Task: estimate the PET-MAD-S 1.6 (machine-learned potential) result for the (010) surface of Sr3Zn3Ga [P-1] (11.1 Å film).
Answer: surface energy 0.43 J/m²

Q: What does GGA-PBEsol give for the (1 0 0) facet of Ga5As2Sb3 [I-4m2] (4.2 Å thick film)?
A: The surface energy is 0.49 J/m².

Q: What does HSE give for the (11-20) facet of Sr2NiGe [R3m] (6.3 Å thick film) (remark: doubtful: it includes the strain energy of another functional's geometry)?
A: The surface energy is 0.68 J/m².

Task: estimate the SevenNet-0 (machine-learned potential) result for the (010) surface of PbCuF4 [C2/m] (5.7 Å film) (remark: doubtful: the cells may differ in a second way, such as a distortion that only some of them made, so their differences needn't come from the stated change).
Answer: surface energy 0.28 J/m²

Task: estimate the vdW-DF-C09 result for the (010) surface of Ag3O4 [P21/c] (9.2 Å film).
Answer: surface energy 1.22 J/m²

Q: What does GGA-PBEsol give for the (10-10) facet of LaRu2NiGa4 [R-3m] (6.0 Å thick film)?
A: The surface energy is 1.78 J/m².

Task: estimate the r²SCAN result for the (0 1 0) facet of Rb2CuVS4 [Fddd] (6.6 Å thick film).
Answer: surface energy 0.26 J/m²

Task: estimate the HISS result for the (11-20) surface of Pt3Cu4 [R3m] (6.7 Å film) (remark: doubtful: it includes the strain energy of another functional's geometry).
Answer: surface energy 1.91 J/m²